Computed values

With r²SCAN, we obtain for Sn2CdTlBa4 [R-3m, rhombohedral] a volume of 38 Å³/atom.
Calculations on AlCuRu [F-43m, cubic] with r²SCAN (remark: without LO-TO splitting) yield a top optical phonon of 283 cm-1.
Calculations on MoTa [Cmmm, orthorhombic] with SevenNet-l3i5 (machine-learned potential) yield a bulk modulus of 228 GPa.
Calculations on a sheet of InTe (-2% biaxial strain in its plane) with LDA yield an ionization energy of 5.5 eV.
With GGA-PBE, we obtain for Ni4SiGe3 [Pm, monoclinic] a lattice constant a of 5.358 Å, a lattice constant b of 3.437 Å, a lattice constant c of 5.804 Å, a density of 7.468 g/cm³, a mean distance to the nearest neighbour of 2.339 Å and a β of the conventional cell of 90.02 °.
Calculations on Zn3HgCdS5 [R3m, rhombohedral] ((0001)-plane biaxial strain: +1.6%) with HSEsol yield a theoretical smallest direct gap of 1.673 eV.
Calculations on a 2D sheet of In2SeS (+1.2% equibiaxial in-plane strain) with HSE06@PBE yield a theoretical smallest direct gap of 2.406 eV.
With MACE-MPA-0 (machine-learned potential), we obtain for Ru4NbTa3 [I4/mmm, tetragonal] a bulk modulus of 212 GPa.
Calculations on MgCaSi [P4/nmm, tetragonal] (in the BaMgSi lattice) with GGA-PBEsol yield an elastic constant C44 of 24.71 GPa, a Poisson's ratio (Hill average) of 0.126, a longitudinal speed of sound in a polycrystal of 5.173 km/s, a transverse speed of sound in a polycrystal of 3.383 km/s and an elastic Debye temperature of 366.9 K.
Calculations on a 2D sheet of Sc2SnSe4 with HSE06 (remark: doubtful) yield an ionization energy of 5.5 eV.
Calculations on Nb2ZrPb3O9 [Cm, monoclinic] with r²SCAN yield a theoretical band gap of 0.0 eV.
Calculations on Cr3FeC4 [Pmmm, orthorhombic] with PET-OMat-S (machine-learned potential) yield a shear modulus (Hill average) of 167.6 GPa, a Young's modulus (Hill average) of 419.9 GPa, a Poisson's ratio (Hill average) of 0.253, a longitudinal speed of sound in a polycrystal of 8.871 km/s, a transverse speed of sound in a polycrystal of 5.105 km/s and an elastic Debye temperature of 830.7 K.
Calculations on Pt3Zn3Sn2 [R3m] with GGA-PBE yield a density of states within about 0.2 eV of the Fermi level of 0.302 states/eV per atom.
Calculations on Ti2SiGe [C2/m, monoclinic] ((001)-plane biaxial strain: +1%) with r²SCAN (remark: doubtful) yield a mean Fermi velocity of 3.810 10⁵ m/s.
With r²SCAN, we obtain for SnSiO4 [Pc] (-2% biaxial strain in the (001) plane) a mean electron mass of 0.59 m_e.
Calculations on PNbS5 [Pm, monoclinic] with PET-MAD-S 1.6 (machine-learned potential) (remark: doubtful: it relaxed to a cell whose proportions differ from the given one's by over 8%) yield a lowest optical phonon at the zone centre (negative if imaginary) of 40.85 cm⁻¹.